Computed values

clean (0001) surface of cobalt, reaction [C5H7O2]* + HfCl4 → Cl* + [C5H7O2]HfCl3* at a full inhibitor layer of acetylacetone (enol) (bound by Hacac → C5H7O2* + ½ H2; 2.7 per nm²), 1.47 nm² cell / r2SCAN+rVV10 (remark: not checked against measurements; from a constrained structure, not a true saddle) / ΔE‡ relative to the separated reactants: -1.11 eV
electron-impact ion-pair formation from gas-phase InH3(CO) giving InH2(CO)⁺ and H⁻ / r2SCAN-D4//ωB97X-D3(BJ) (remark: not checked against measurements) / thermochemical threshold at 0 K: 8.71 eV
the aqueous equilibrium [Sn(OH)4(H2O)2] + NO3⁻ + H⁺ ⇌ [Sn(NO3)(OH)3(H2O)2] + H2O, ligand, in any protonation state: nitrate / ωB97M-V/SMD//B3LYP-D4 with 12 explicit outer waters plus a DLPNO-CCSD(T) correction found without them (remark: not checked against measurements, and ωB97M-V/SMD's mean absolute error on binding constants is 1.8 log units) / decimal logarithm of the equilibrium constant K at 25 °C: 2.4
gas-phase dissociative electron attachment e⁻ + AlH(NMe3) → Al(NMe3) + H⁻ / ωB97M-V//ωB97X-D3(BJ) (remark: not checked against measurements) / thermochemical threshold at 0 K: 2.46 eV